Calculated properties

## Rh3Si2 (P-3m1, #164), biaxial ε∥ = -2%, (0001) plane
LAK results
density of states within about 0.2 eV of the Fermi level: 0.249 states/eV per atom
energy relative to the unstrained cell: 9.594 meV/atom
mean in-plane stress, positive in tension: -5.080 GPa

## D022-TiGa3
GGA-PBE results
density of states within about 0.2 eV of the Fermi level: 0.379 states/eV per atom